Calculated properties

RPA@r2SCAN run on Bi1 In1 Se2 (space group C2/m, monoclinic) finished: formation energy = -0.44 eV/atom